Calculated properties

- Mo5Al (P2/m): LDA (VWN)+SOC density of states within about 0.4 eV of the Fermi energy 0.860 states/eV per atom